α-cristobalite SiO2(101) surface with 4.9 single silanol groups per nm², band of the Si-O stretch of OH bonded to Si (mixed with the bend of OH bonded to Si; motion of the slab's own bonds; the higher in wavenumber of 2 such; one mode per cell) at the reacting site before the step O-SiMe3* + SiH2Cl2 → O-SiH2Cl* + SiMe3Cl (earlier: SiMe3(NMe2) binds at O-H and loses NMe2 as HNMe2), lateral cell size 1.6 nm²
functional: r2SCAN+rVV10
mean length of the bonds involved in the stretch: 1.630 Å
bond-projected interatomic force constant in Cartesian coordinates: 26.3 eV/Å²
relative contribution of the named vibration to the band: 51 %